First-principles data

Compound  Space group  Method  c33 [GPa]  c44 [GPa]  Voigt-Reuss-Hill Poisson ratio ν_VRH  Longitudinal sound velocity vl (polycrystalline) [km/s]  Isotropic aggregate VS [km/s]  Elastic Debye temperature θD [K]
AgMo4  I4/m  PBEsol  348.3  84.11  0.365  5.602  2.582  346.3